Computed values

With ωB97X-D3(BJ), we obtain for gaseous CrO2HEt⁺ (doublet, rearranged, cation of: ethylhydridodioxochromium) a shortest Cr–O distance of 1.508 Å and a shortest Cr–C distance of 1.957 Å.
With PBE0-D3(BJ), we obtain for gaseous Cr(dmamp)3 (dmamp: 1-dimethylamino-2-methyl-2-propoxo) a shortest centre–ligand Cr–O bond length of 1.893 Å, a longest Cr-O bond length, centre to ligand of 1.925 Å, a shortest centre–ligand Cr–N bond length of 2.210 Å, a longest Cr-N bond length, centre to ligand of 2.294 Å, an intrinsic atomic orbital charge on the central Cr of 1.41 e and a QTAIM charge on the central Cr of 1.82 e.